Calculated properties

1. aqueous cleavage of the Si-H bond of Si(OSiH3)3-H (a cluster model of silicon's native oxide) by water (helped by H3PO4), explicit solvation by 3 further H2O, 1 mol dm⁻³ etchant, by an associative mechanism: ωB97M-V/SMD//B3LYP-D4 (remark: this method missed its lab check) ΔG of the reactant complex vs. separated reactants (25 °C) 36.3 kJ mol⁻¹, G(adduct intermediate) − G(separated reactants) at 25 °C 79.0 kJ mol⁻¹, G(TS2) − G(separated reactants) for Si–H cleavage with 2 H transfers at 25 °C 113.7 kJ mol⁻¹, G(product complex) − G(separated reactants) at 25 °C -55.4 kJ mol⁻¹
2. Si(111), with one H on each top Si atom, etch step (*Si)GeHCl2 + HF(g) → *SiH + GeHCl2F(g) (HF breaking the last Ge-Si back bond), 1.15 nm² cell: HSE06-D3(BJ)//r2SCAN+rVV10 with a CCSD(T) cluster correction (remark: not checked against measurements) pre-reaction adsorption energy (negative = favorable) -0.21 eV, net energy change from isolated reactants to isolated products 0.19 eV, reaction energy before product desorption (relative to isolated reactants) -0.11 eV, desorption energy of the gas-phase product 0.29 eV
3. amorphous In-Ga oxide (In:Ga = 1:2), metal with a share of the trapped electrons at an O vacancy (charge 0): r2SCAN meta-GGA (remark: such values missed their lab check, which had only other elements; a learned potential made the glass; some sites include a lasting rearrangement of the glass) mean absolute nuclear quadrupole coupling constant C_Q of indium-115 across 8 sites where that atom is indium 325 MHz, ¹¹⁵In C_Q magnitude (min. of 8 In sites) 96 MHz, highest absolute value of C_Q(¹¹⁵In) across 8 sites occupied by indium 492 MHz, site-to-site variation in the absolute ¹¹⁵In quadrupole coupling constant C_Q (1σ, 8 indium sites) 127 MHz, mean magnitude of the ¹¹⁵In quadrupolar coupling constant C_Q over the 3 sites coordinated by 3 O 407 MHz, mean magnitude of the ¹¹⁵In quadrupolar coupling constant C_Q over the 4 sites coordinated by 4 O 280 MHz
4. AlH adsorbed on the Al-terminated RuAl(100) surface: RPBE//rev-vdW-DF2 (remark: the same calculation in rev-vdW-DF2 missed its lab check) ΔE_form with Al(s) and H2(g) as reference states 0.31 eV